PBE run on L12 Ni3Fe [Pm-3m] finished: density of electronic states g(E) within roughly 0.4 eV on either side of the Fermi level = 0.876 states/eV per atom, degree of spin polarisation around E_F = -59.67 %, largest on-site spin moment = 2.914 μ_B; vs experiment: ordered moment 2.97 μB (Cu3Au type, for Fe, ordered, neutron diffraction)